Task: estimate the DFT (PBEsol) result for ordered LiAl₀.₅In₀.₅Se₂ (space group No. 82).
Answer: volume 24.3 Å³ per atom